Calculated properties

amorphous SiO2 with 4.1 OH per nm², etch step (*O)3SiF + HF(g) → (*O)2SiF2 + *OH (HF breaking the Si-O back bond), at a site where one Si atom starts bonded to F at 1.58, O at 1.60, O at 1.61, O at 1.63 Å, 1.45 nm² cell / transition-state theory on ωB97M-V//r2SCAN+rVV10 with a CCSD(T) cluster correction (remark: r2SCAN+rVV10 missed its lab check on barriers; one patch of a glass that a learned potential made; one site of one small amorphous model; the reference surface relaxed to a lower form; the surface is metastable, as it has a lower form) / log10(k/s⁻¹) from the adsorbed state at 25 °C -11.6 / log10(k/s⁻¹) from the adsorbed state at 250 °C -1.1 / log10(k/s⁻¹) from the adsorbed state at 600 °C 4.4
clean β-Si3N4(0001) surface, surface N atom (bonded to 2 Si, and to Si of the adsorbate; 0.2 Å below the adsorbate-free surface's top heavy atom) beside reacted SiF4 (split into F3Si (on N and Si) and F (on Si)), at a coverage of 0.67/nm² / HSE06 ΔSCF on r2SCAN+rVV10 geometries (remark: its lab check passed, but had no case like this; the surface is metastable, as it has a lower form; other products may be lower) / EB(N 1s) (adsorbate-free surface E_vac = 0, calibrated to one experimental line) 404.24 eV / N 1s core-level shift with respect to the substrate line 1.58 eV
SiO2 on 4H-SiC(1-100), Si atom (bonded to 3 C at 1.94 to 1.96 Å; 0.0 Å from the defect's centre; 0.2 Å into the 4H-SiC from the interface) at a Si dangling bond (backed by three C) (charge -1; 0.2 Å into the 4H-SiC from the interface) in a stack / r2SCAN ΔSCF on HSE06 geometries (remark: atoms' shifts narrowly missed their lab check; one small model of the interface; the frozen core made Si's shifts 12% too large in test molecules) / ΔBE(Si 2p) vs. the interior average of defect-free 4H-SiC -2.38 eV
lone Ag ad-atom directly on MgO(100), with no layer in between / rev-vdW-DF2 (remark: the same calculation in r2SCAN+rVV10 missed its lab check on barriers) / lowest hopping diffusion barrier 0.122 eV
polar orthorhombic (Pca21) HfO2 with La on 3.12% of the cation sites, Y on 3.12% of the cation sites and compensating vacancies on 1.56% of the O sites, stress-free, one quasi-random Hf30LaYO63 cell / HSE06 hybrid DFT (remark: not checked against measurements) / bulk modulus (Voigt–Reuss–Hill average) 207 GPa / VRH shear modulus 109 GPa
copper (Cu) (space group Fm-3m), freestanding 3.1 nm thick membrane with (111) surface orientation, made, 15-atomic-layer slab, ordered O adsorption on the top side at a coverage of 9 × 10¹⁴ atoms/cm², conduction along [1-21] at 300 K / RPBE on rescaled r2SCAN geometries (remark: not checked against measurements; functionals differ widely on its moments) / ballistic conductance per unit width for a Fermi level shift of -0.2 eV 35.4 G₀/nm / ballistic conductance per unit width for a Fermi level shift of -0.1 eV 35.5 G₀/nm / ballistic conductance per unit width for a Fermi level shift of +0.1 eV 35.6 G₀/nm / ballistic conductance per unit width for a Fermi level shift of +0.2 eV 34.3 G₀/nm
antipolar Pbca phase of Hf0.5Zr0.5O2 with Sr and Ta substituted on 6.25% and 12.5% of the cation sites, respectively, zero stress, one Hf13Zr13Ta4Sr2O64 special quasirandom structure (SQS) / HSE06 on r2SCAN+rVV10 geometries (remark: not checked against measurements) / calculated E_gap (counting any defect levels) 4.64 eV
gaseous MoCpCl(CO)2, name: dicarbonylchloro(cyclopentadienyl)molybdenum / binary-encounter-Bethe (BEB) theory on G0W0 levels//ωB97X-D3(BJ) (remark: not checked against measurements; a ground state's spin is unsure) / maximum total electron ionization cross section σ_max 26.9 Å² / energy of the electron-impact ionisation cross-section maximum 75 eV
HfO2 with the monoclinic P21/c structure, Tm acceptors on 12.5% of the cation sublattice, O-site vacancies (3.12%) providing charge compensation, zero stress, one Hf28Tm4O62 special quasirandom structure (SQS) / HSE06 on r2SCAN+rVV10 geometries (remark: not checked against measurements) / ΔE relative to the polar Pca2_1 phase -45.2 meV per formula unit
ruthenium monoaluminide (RuAl) (space group Pm-3m), N at an interstitial site complexed with the Ru vacancy (N_i–V_Ru) / DFT (PBEsol) (remark: not checked against measurements) / ΔEf relative to the most stable N site (Ru-rich limit set by E_f = 0 for a native defect) 1.90 eV / ΔEf relative to the most stable N site (Al-rich limit set by E_f = 0 for a native defect) 0.76 eV / ΔEf relative to the most stable N site (midpoint chemical potentials) 1.33 eV
LaCl3 (10-10) surface, reaction La(tfac)3* → La vacancy + La(tfac)3(g) (tfac = trifluoroacetylacetonate) at a top La atom (originally bonded to 8 Cl), surface unit cell of 1.96 nm² / RPBE//r2SCAN+rVV10 (remark: not checked against measurements) / desorption energy (E_des) of the etch product -0.39 eV
amorphous In-Ga-Zn oxide (In:Ga:Zn = 5:1:6), Ga atom (bonded to 4 O at 1.82 to 1.88 Å), defect-free, quenched sample 6 / LAK on r2SCAN geometries (remark: such values missed their lab check; a learned potential made the glass) / C_Q (e²qQ/h) of ⁷¹Ga -9.1 MHz
o-hafnium(IV) oxide (space group Pca21), F at the O position complexed with H at an interstitial site (F_O–H_i), charge -2, at a 3-fold site of O, C1 symmetry, local vibrational mode: the highest of 3 / r2SCAN meta-GGA / mode kinetic energy fraction on the defect H 0.99
amorphous In-Ga-O with In:Ga = 3:1, 14 O atoms (those within 4 Å of the defect) at an O vacancy holding two H (charge 0; as two H on metals; the missing O was bonded to 4 In; nearest metals In at 2.2 Å, In at 2.2 Å, In at 2.2 Å, In at 2.4 Å and In at 3.7 Å) / r2SCAN meta-GGA (remark: not checked against measurements; a learned potential made the glass) / average defect-induced change in the initial-state O 1s binding energy of the same atoms -0.02 eV
Si(100)-(2×1):H (one H on each dimer atom) after adsorbing 5.1 HF per nm², surface unit cell of 1.18 nm² / r2SCAN+rVV10 (remark: a rebuilt layer, which a real surface needn't reach; from a provisional projection) / pre-modification mean ICOHP of intact back bonds to Si for lifted surface Si coordinated by 3 added F -5.06 eV / ⟨ICOHP⟩ of intact backbonds to Si after modification (lifted surface Si bound to 3 added F) -6.19 eV
a free-standing (0001) film of 6 cation layers cut from wurtzite (P63mc) ZnO, 2×2 cell, with 3 × (F⁻ added on the positive face and H⁺ added on the negative face) per 36 Å² cell / PBEsol on r2SCAN+rVV10 geometries (remark: not checked against measurements; unsure, as the film's gap is nearly or fully closed in r2SCAN+rVV10; includes the effect of the field from its faces' net charge) / slab energy in excess of the bulk crystal and free HF at 0 K, divided by the total area of both surfaces 0.574 J/m2 / energy relative to bulk wurtzite (P63mc) and isolated HF at 0 K 108.0 meV per cation
hafnium zirconate (HfZrO4) (space group Pc), Si at the Hf position (Si_Hf), total magnetic moment 0 μB for q = 0 and 1 μB for q = -1, metastable configuration at q = 0 / r2SCAN meta-GGA (remark: from an extrapolated curve; such values missed their lab check) / Franck–Condon relaxation energy in charge state -1 after a vertical transition from charge state 0 1.47 eV / Huang–Rhys S of the final charge state -1 after a vertical transition at the geometry of charge state 0 50
α-Al2O3 (space group R-3c), La on Al's site next to Si on Al's site, in its lowest form at each charge / DD-r2SCAN (remark: the pair may not be bound; the supercell may bias an open shell's anisotropy; not checked against measurements) / rate of change of the formation energy with equibiaxial tensile strain in (001), charge +2, Fermi level at the top of the valence band -356 meV/% / dE_f/dε for uniaxial stress ∥ [100] (ε > 0 in tension, q = +2, EF = E_VBM, min. over orientations) -163 meV/% / upper limit over orientations of the formation energy vs. tensile strain slope, uniaxial stress along [100], charge +2, Fermi energy at the valence band edge -98 meV/%
gaseous LaEt2(NH2), name: amidodiethyllanthanum / binary-encounter-Bethe (BEB) theory on G0W0 levels//ωB97X-D3(BJ) (remark: not checked against measurements) / Maxwell-averaged electron ionisation rate coefficient ⟨σv⟩ at Te = 2 eV 1.7e-15 m³/s / Maxwell-averaged electron ionisation rate coefficient ⟨σv⟩ at Te = 3 eV 9.1e-15 m³/s / Maxwell-averaged electron ionisation rate coefficient ⟨σv⟩ at Te = 5 eV 4.4e-14 m³/s / Maxwell-averaged electron ionisation rate coefficient ⟨σv⟩ at Te = 10 eV 1.9e-13 m³/s
bilayer of GaSe-type Ga2SSe (S-Ga-Ga-Se from the bottom) on ZrS2 in AbC AbbA stacking, stacking written from the bottom layer up, anion sites capitalized, lattice mismatch fully accommodated by strain / DFT-LDA (remark: not checked against measurements) / vacuum-aligned VBM (upper-side vacuum) -5.916 eV / vacuum-aligned CBM (top-side vacuum reference) -5.309 eV
beta-gallium sesquioxide (space group C2/m), Hf at the Ga position complexed with Li at the Ga position (Hf_Ga–Li_Ga), charge 0, spin 1/2, on the Ga site with 6 O at a mean 2.00 Å and the Ga site with 6 O at a mean 2.00 Å, about C1 symmetry, nucleus: Ga with 4 O at 1.81 to 1.90 Å, 1.9 Å from the atom with the most spin / r2SCAN on HSE06 geometries (remark: the isotropic part lacks core polarization; in a test radical the isotropic part was over 25% off the all-electron value) / isotropic hyperfine parameter a(⁶⁹Ga) -86.7 MHz / axial hyperfine coupling constant b of ⁶⁹Ga (with A∥ = a + 2b) 2.25 MHz
a-InGaZnO (In:Ga:Zn = 2:1:3), metal atom (of those within 4 Å) whose 1s level changes most at an O vacancy (charge +2) / LAK ΔSCF on r2SCAN geometries (remark: not checked against measurements; a learned potential made the glass; without the cell's charged background, about 0.2 eV higher per unit of positive charge; some sites include a lasting rearrangement of the glass) / avg. ΔBE(In 3d) (13 In sites, vs. mean In BE of the defect-free film) 0.34 eV / minimum In 3d core-level binding-energy shift over 13 In sites (relative to the In mean in the defect-free film) -0.13 eV / highest In 3d core-level shift among 13 In sites, relative to the mean In 3d binding energy of the defect-free film 1.20 eV / mean In 3d binding energy of the 3 sites bound to 4 O minus that of all In atoms in the defect-free film 0.29 eV / mean In 3d binding energy of the 8 sites bound to 5 O minus that of all In atoms in the defect-free film 0.22 eV / avg. ΔBE(Zn 2p) (17 Zn sites, vs. mean Zn BE of the defect-free film) 0.40 eV
reaction Ru(EtCp)(dmpd)* → Ru(CH3C(CH)CHC(CH2)CH3)(EtCp)* + H* on Ru(10-15), dmpd: 2,4-dimethylpentadienyl / harmonic transition-state theory on rev-vdW-DF2 (remark: this method missed its lab check on barriers; an adsorbate's ring lies on the surface, and has nearly left its metal) / base-10 logarithm of the per-site reverse rate constant in s⁻¹ at 300 °C and unit coverages -3.5
the aqueous oxidation of the Si-H bond of Si(OSiH3)3-H (a cluster model of silicon's native oxide) by H2SO5, 3 further explicit waters, etchant at 1 mol/L, its parts already together, multistep oxidation / ωB97M-V/SMD//B3LYP-D4 (remark: this method missed its lab check; a structure keeps a stray imaginary mode) / relative electronic energy of TS1 (Si–O formation and 2 H transfers, separated reactants taken as zero) 40.3 kJ/mol